{"formula": "orthorhombic Ca2ZrO4", "sg": "Pbam, orthorhombic", "xc": "DFT-HSE06", "electronic permittivity": 3.61, "lowest optical vibration at Γ [cm⁻¹]": 103, "highest vibration at Γ, with the longitudinal shift [cm⁻¹]": 665}
{"formula": "tetragonal Zr3SiO8", "sg": "I-42m, tetragonal", "xc": "DFT-r2SCAN", "electronic permittivity": 4.62, "lowest optical vibration at Γ [cm⁻¹]": 131, "highest vibration at Γ, with the longitudinal shift [cm⁻¹]": 926}
{"formula": "dolomite-type SrSn(BO3)2", "sg": "R-3", "xc": "DFT-r2SCAN", "electronic permittivity": 3.01, "lowest optical vibration at Γ [cm⁻¹]": 120, "highest vibration at Γ, with the longitudinal shift [cm⁻¹]": 1392}
{"formula": "MgMoN2", "sg": "P63/mmc", "xc": "DFT-HSE06", "electronic permittivity": 10.66, "lowest optical vibration at Γ [cm⁻¹]": 124, "highest vibration at Γ, with the longitudinal shift [cm⁻¹]": 830}